Computed values

Within HSE06 ΔSCF on r2SCAN+rVV10 geometries, an F atom (bonded to Al of the surface; F-surface Al 1.64 Å) of the adsorbed product of the step WF5* → WF4* + F* (earlier: WF6 dissociates at its bond to F) on bare α-Al₂O₃ (0001) substrate (coverage 0.73 per nm²) (remark: its lab check passed, but had no case like this; the product may have lower forms) is found to have a binding energy Eb of the fluorine 1s level with respect to the vacuum level of the surface without adsorbates (calibrated to one measured line) of 689.38 eV.
the [WO₂F₂(OH)₂]³⁻ anion in water (octahedral, doublet) was studied in B3LYP-D4/C-PCM with no outer waters, where its highest harmonic frequency equals 3786 1/cm.
A defect pair of a C dopant on an O site and the H interstitial in bixbyite In₂O₃ in Ia-3 (net spin 0 μB at charge +3 and 1 μB at charge +2, in a metastable form at charge +3) was studied in HSE06 (remark: it has rearranged away from the named sites; one charge is never the lowest (negative U); such values missed their lab check), where its reorganization energy in charge state +3, from the optimized geometry of charge state +2 equals 1.19 eV, its Huang–Rhys factor in charge state +3, starting from the geometry of charge state +2 equals 48, its effective phonon energy at charge +3, +3/+2 configuration coordinate equals 22 meV and its effective phonon energy at charge +2, +3/+2 configuration coordinate equals 28 meV.
B on Mg's site next to Sc on Mg's site in MgO in Fm-3m (charge +1, spin 1/2, about Cs symmetry, nucleus: Sc with 6 O at 2.04 to 2.19 Å, part of the defect, 3.45 Å from the atom with the most spin) was studied in HSE06 (remark: transition-metal guests' couplings missed their lab check), where its ⁴⁵Sc isotropic hfc constant equals -1.19 MHz and its (A∥ − a_iso)/2 for the ⁴⁵Sc nucleus equals 0.46 MHz.
The bound Ar–vacancy pair, with the vacancy on the Co site, in cobalt silicide (CoSi₂) in Fm-3m (Ar next to 8 Si, including the vacancy's formation, Ar taken from Ar gas, removed Co referred to the pure element) was studied in r2SCAN+rVV10 on rescaled r2SCAN geometries (remark: not checked against measurements), where its solution energy without ZPE correction equals 7.91 eV and its dissolution energy with r2SCAN zero-point correction equals 7.95 eV.
A defect pair of an O dopant on a P site and an O dopant on a P site in gallium phosphide (GaP) (charge -2, C1 symmetry, atom: the defect's O with the shorter distance to its nearest Ga, with 3 Ga as neighbours) was studied in r2SCAN (remark: the cell may be too small), where its ωE (stiffest axis, all other atoms clamped) equals 577 1/cm, its Einstein-oscillator wavenumber ν̃_E for one atom vibrating along its second-stiffest axis in an otherwise rigid lattice equals 401 1/cm and its ν̃_E (softest axis, all other atoms fixed) equals 229 1/cm.
Within r2SCAN with half a core hole, an O atom (neighbours Ga at 1.90 Å (which has 4 O), Ga at 1.95 Å (4 O), Zn at 2.11 Å (4 O), In at 2.27 Å (6 O)) in low-density amorphous InGaZnO₄ (5.24 g/cm³) (defect-free, quenched sample 6, 1 eV broadening, energy scale calibrated to ZnO's measured peak) (remark: not checked against measurements; a learned potential made the glass) is found to have a σ_abs at the only O K-edge peak of 1.83 Mb.
Within r2SCAN, an O atom (bonded to 3 In at 2.07 to 2.24 Å) in amorphous In-Ga oxide (In:Ga = 2:1) (defect-free, quenched sample 8) (remark: such values missed their lab check; a learned potential made the glass) is found to have a ¹⁷O quadrupole coupling C_Q (eQV_zz/h) of -3.94 MHz and an EFG asymmetry parameter η of 0.41.